| compound | symmetry | theory | formation enthalpy [eV/atom] |
|---|---|---|---|
| C12H28N6NiS2 | P-1 | r2SCAN+rVV10 | -0.15 |
| Ni2RhZn6 | P-3m1 | r²SCAN | -0.21 |